First-principles data

Formula	Symmetry	System	Theory	Remark	Result
non-crystalline Co₂₀Si₈₀	-	melt-quenched	GGA-PBEsol	not fully relaxed; a learned potential made the glass	typical distance from Co to the nearest atom of the same element 2.65 Å; typical separation between each Co atom and its closest Si atom 2.23 Å; typical distance from Si to the nearest atom of the same element 2.38 Å
CoSi	P2₁3, No. 198	anti-site disordering, long-range order parameter 0.50, where 1 is ordered and 0 random, begun with parallel moments	GGA-PBEsol	the lattice partly rebuilt itself on relaxing; a cell changed shape, which a film might not allow; not fully relaxed	typical d_NN(Co–Co) 2.51 Å; typical separation of Co from its nearest Si neighbour 2.23 Å; typical d_NN(Si–Si) 2.49 Å